B1 Ca1 N2 Na1 (I-4m2, No. 119) was studied in HSE06 (remark: doubtful), where its orientationally averaged effective hole mass (harmonic average) equals 3.119 m_0.
Ga1 I1 O6 Pb1 (P312, No. 149) was studied in LDA, where its orientationally averaged effective hole mass (harmonic average) equals 0.643 m_0.
Within SCAN+rVV10, Ca1 Pb1 Sn1 Te3 (Imm2, No. 44) (remark: doubtful) is found to have an orientationally averaged effective hole mass (harmonic average) of 0.154 m_0.
Within r²SCAN, Ba4 Cu1 O6 Zn1 (C2/m, No. 12) (remark: doubtful) is found to have an orientationally averaged effective hole mass (harmonic average) of 2.155 m_0.
Within r2SCAN+D3(BJ), As1 Cd1 Hg1 I3 Zn1 (Pm, No. 6) is found to have an orientationally averaged effective hole mass (harmonic average) of 0.399 m_0.
ordered Mg0.75Hg0.25Te (Pm, No. 6) was studied in TM, where its orientationally averaged effective hole mass (harmonic average) equals 0.346 m_0.
La2 O6 Sn1 Sr1 (R3, No. 146) was studied in r2SCAN+rVV10, where its orientationally averaged effective hole mass (harmonic average) equals 1.531 m_0.
Within LDA, In5 N6 Sc1 (P3m1, No. 156) is found to have an orientationally averaged effective hole mass (harmonic average) of 0.211 m_0.
LiNbO3-type MgTiO3 (R3c) was studied in WC, where its orientationally averaged effective hole mass (harmonic average) equals 1.835 m_0.
Within rev-vdW-DF2, B2 N1 P1 (P-4m2, No. 115) (+2.4% biaxial strain in the (001) plane, other dimensions held) is found to have an orientationally averaged effective hole mass (harmonic average) of 0.312 m_0.
Ag2 Al1 F6 Na1 (R-3, No. 148) was studied in MS-B86bl (remark: doubtful), where its orientationally averaged effective hole mass (harmonic average) equals 5.816 m_0.
Within MS0, ordered K0.5Li0.5BeP (P-3m1, No. 164) is found to have an orientationally averaged effective hole mass (harmonic average) of 0.476 m_0.
Within TASK, F4 In1 Mg1 Rb1 (I4mm, No. 107) is found to have an orientationally averaged effective hole mass (harmonic average) of 1.200 m_0.
Within r2SCAN+D4, Al2NP (Pmn21) (remark: doubtful) is found to have an orientationally averaged effective hole mass (harmonic average) of 0.413 m_0.
ordered KSe0.75S0.25 (P3m1, No. 156) was studied in LDA, where its orientationally averaged effective hole mass (harmonic average) equals 0.787 m_0.
Cl2 I2 Mg1 Rb2 (I4/mmm, No. 139) was studied in r²SCAN, where its orientationally averaged effective hole mass (harmonic average) equals 1.028 m_0 and its maximum phonon frequency at Γ (simulation cell) equals 332.1 cm⁻¹.